Computed values

- Na2MgSiS4 in C2: r2SCAN maximum electromechanical coupling coefficient k_t² 10.8 %, largest e33 over all crystal orientations 0.69 C/m², max. clamped-film piezoelectric constant e31,f 2.03 C/m², maximum energy harvesting figure of merit e31,f²/ε 27.8 GPa, k²_max (thickness-shear mode) 60.1 %
- AlSi2O4(PO4) in P1: r2SCAN ΔEf -2.87 eV per atom
- Pd4Be3 in I4/mmm: PBEsol line resistivity at 8 nm linewidth and 300 K (square cross-section) 19.2 μΩ-cm
- Cs2CdVBr6 in Fm-3m: r2SCAN+U+rVV10 effective mass of electrons 0.31 m_e
- TaWAs4 in Cm: rev-vdW-DF2 magnetic moment per atom 0.00 μB per atom
- IrTeI in C2/m, temperature: 300: r2SCAN+rVV10 largest principal value of the lattice thermal conductivity tensor at 300 K from r²SCAN with van der Waals interactions 16.7 W m⁻¹ K⁻¹, smallest eigenvalue of the κL tensor at 300 K (r2SCAN-BTE) 0.81 W m⁻¹ K⁻¹, r2SCAN+rVV10 anisotropy ratio (max/min) of the lattice thermal conductivity at 300 K 20.6, mean κ_lat at 300 K with no phonon–isotope scattering (r2SCAN phonon BTE) 10.26 W m⁻¹ K⁻¹, mode-averaged phonon linewidth normalized by frequency at 300 K in r2SCAN with van der Waals corrections 0.6 %, proportion of κL due to wave-like phonon tunnelling at 300 K (Boltzmann equation, r2SCAN) 0.0 %
- Sc5Tl3 in I4/mcm: r2SCAN transport spin polarisation Pt (negative for minority spin) 13 %, minimum plasma energy ħω_p over all directions 1.51 eV, ħω_p (largest principal component) 1.80 eV, ρλ figure of merit 33.2 10⁻¹⁶ Ω m², product of bulk resistivity and mean free path along the most favourable axis 30.0 10⁻¹⁶ Ω m², resistivity scaling figure of merit ρ0 × λ (worst axis) 42.5 10⁻¹⁶ Ω m²
- BaAcTe2 in P4/mmm: r2SCAN+rVV10 theoretical band gap Eg 0.00 eV
- RbN3 in C2/m: r2SCAN ΔEf -0.17 eV per atom; vs measured: RbN3 (I4/mcm): formation enthalpy = -0.29 kJ/mol
- Li9Hg in R-3m: PBEsol mean atomic volume 18.5 Å^3/atom
- CuGaGe2P4 in P-42m: r2SCAN volumetric mass density 4.32 g/cc, formation energy ΔEcp relative to the most competing phases 18 meV atom⁻¹, cohesive energy per atom 3.74 eV per atom
- Ag2PbMgSe4 in I-4: HSE06 theoretical band gap Eg 0.49 eV
- LiSb(CO3)2 in R-3, gap: HSE06, wavelength: 589, thickness: 500: r2SCAN with spin-orbit coupling, by independent particles and with the shift to HSE06's gap, where absorption reaches 1 per μm (remark: by direct transitions alone, 0.13 eV above the indirect gap) absorption onset (α = 1 μm⁻¹) with SOC 4.49 eV
- BaSrIn4P4 in P-3m1: PBE ΔEf -0.62 eV per atom
- CsAgI2 in Cmcm: HSE06 theoretical lowest direct bandgap 3.64 eV, theoretical energy gap including spin-orbit interaction 3.17 eV
- LiRhBeAl in F-43m: isotropic Eliashberg theory in PBEsol superconducting transition temperature from isotropic Eliashberg theory 1.3 K
- KLiMoO4 in Cc: r2SCAN volumetric mass density 2.96 g/cc, formation energy ΔEcp relative to the most competing phases 0 meV atom⁻¹, cohesive energy per atom 5.08 eV per atom
- LuCo2Be3 in P6/mmm: r2SCAN volumetric mass density 7.62 g/cc, formation energy ΔEcp relative to the most competing phases 39 meV atom⁻¹, cohesive energy per atom 4.38 eV per atom, N(EF) 0.56 per eV per atom
- PbICl in R-3m: r2SCAN, of the electrons alone, at long wavelengths birefringence 0.223, refractive index (RI) 2.226
- Sc3Ni15Rh5P6 in R3m: PBEsol theoretical band gap Eg 0.00 eV
- Y2Os2I in P-6m2: r2SCAN+rVV10 mean atomic volume 26.3 Å^3/atom
- GaAlO3 in R-3, carriers: electrons: a calculation of masses (PBEsol's bands fitted to HSE06's, without spin-orbit coupling) smallest principal electron effective mass (HSE06) 0.34 m_e, HSE06 minimum direct CB1–CB2 splitting near the CBM 2.93 eV
- Ag3Sn2Sb in P6_3/mmc: r2SCAN total solar absorptance of a smooth, flat surface 19 %, −ε′/ε″ (633 nm) 1.49, reflectivity R(λ = 633 nm) 81 %, luminous transmittance in daylight (10 nm film) 23 %, polarised reflectance contrast ΔR at 633 nm 6 points, mean interband contribution to Im ε between 800 and 2500 nm 53.1
- LiSnP in P3m1: r2SCAN ΔEf -0.36 eV per atom